First-principles data

compound; symmetry; method; result
K₂AtBr; R3̄m; r²SCAN+rVV10 shifted to the HSE06 gap; "n∞ 1.73; ε∞ 3.01; n(589 nm) 1.78; long-wavelength Δn 0.002; birefringence at 589 nm 0.001; Abbe number Vd 25"
ScIn3S6; P21/m; r²SCAN shifted to the HSE06 gap; "n∞ 2.81; ε∞ 7.90; n(589 nm) 3.15; long-wavelength Δn 0.123; birefringence at 589 nm 0.238; photon energy hν at the 1 per micron onset of direct absorption 2.30 eV"